{"compound": "SnGe6Si", "space_group": "R3m, No. 160", "method": "r²SCAN", "calculated Eg [eV]": 0.00}
{"compound": "Mg2TaN3", "space_group": "Cmc21", "method": "HSE06", "calculated Eg [eV]": 4.12}
{"compound": "zirconium disulphide", "space_group": "P6_3mc, No. 186", "system": "(0001) biaxial strain, ε∥ = -4.5%, ε⊥ = 0", "method": "BEEF-vdW", "calculated Eg [eV]": 0.69, "expt.": "unstrained ZrS2 (1T, P-3m1): band gap = 1.68 eV"}
{"compound": "CsGaGeBrCl5", "space_group": "P1", "system": "on the lattice of RbGaGeBrCl5", "method": "PBEsol", "calculated Eg [eV]": 2.78}
{"compound": "NaFeO3", "space_group": "R-3, No. 148", "method": "r²SCAN", "calculated Eg [eV]": 1.56}
{"compound": "Zr2PdGa", "space_group": "P4/mmm, No. 123", "method": "HSE06", "calculated Eg [eV]": 0.00}
{"compound": "Ca2MgH6", "space_group": "P-3m1, No. 164", "method": "HSE06", "calculated Eg [eV]": 2.96}
{"compound": "Hf2CSn", "space_group": "R3m, No. 160", "method": "HSE06", "calculated Eg [eV]": 0.00}
{"compound": "CsRbK2I4", "space_group": "P2/m, No. 10", "method": "DSH", "calculated Eg [eV]": 6.56}
{"compound": "TiMo2", "space_group": "Cmmm, No. 65", "method": "HSE06", "calculated Eg [eV]": 0.00}
{"compound": "IrPS", "space_group": "P2_13, No. 198", "system": "under uniaxial strain of +3.6% in the [001] direction", "method": "GW (G₀W₀@HSE06)", "calculated Eg [eV]": 2.51}
{"compound": "WMo2AlN4", "space_group": "P3m1, No. 156", "method": "MS1", "calculated Eg [eV]": 0.00}
{"compound": "HfPt3Zr4N2", "space_group": "Fmmm, No. 69", "method": "r2SCAN+SOC", "calculated Eg [eV]": 0.00}
{"compound": "In2PbI6", "space_group": "R3, No. 146", "method": "DD-r2SCANH+SOC", "calculated Eg [eV]": 2.16}
{"compound": "Rh4Sn3Pb5", "space_group": "P-43m, No. 215", "system": "under uniaxial strain of +2.4% in the [110] direction, other dimensions fixed", "method": "r2SCAN+rVV10+SOC", "calculated Eg [eV]": 0.00}
{"compound": "W2Ru2CN", "space_group": "Pm", "method": "HISS", "calculated Eg [eV]": 0.00}
{"compound": "Sr6SSe3Te2", "space_group": "C2/m, No. 12", "method": "PBE0+SOC", "calculated Eg [eV]": 3.16}
{"compound": "GeZr2S3Se3", "space_group": "P3m1, No. 156", "system": "(10-10) biaxial strain, ε∥ = +1.5%, ε⊥ = 0", "method": "rVV10", "calculated Eg [eV]": 0.00}
{"compound": "LaTaN2O", "space_group": "Pmc2_1, No. 26", "method": "PBEsol", "calculated Eg [eV]": 1.09, "expt.": "LaTaN2O (perovskite): optical gap = 2.0 eV (powder, 298 K, diffuse reflectance onset)"}
{"compound": "B31 nickel monosilicide", "system": "(001) biaxial strain, ε = +4.5%", "method": "HSE12s", "remark": "doubtful: it relaxed to a cell whose proportions differ from the given one's by over 8%", "calculated Eg [eV]": 0.00, "expt.": "unstrained NiSi (Pnma): band gap = 0 eV (metallic, no gap)"}
{"compound": "NbTaMo4", "space_group": "P3m1, No. 156", "method": "HSE06", "calculated Eg [eV]": 0.00}
{"compound": "Cd2Cu", "space_group": "I4/mmm, No. 139", "method": "r²SCAN", "calculated Eg [eV]": 0.00}
{"compound": "In4SiGe3O14", "space_group": "R-3m, No. 166", "method": "HSE06", "calculated Eg [eV]": 3.17}
{"compound": "Cu2ZnGeSeS2Te", "space_group": "Cm", "method": "HSE06", "calculated Eg [eV]": 0.91}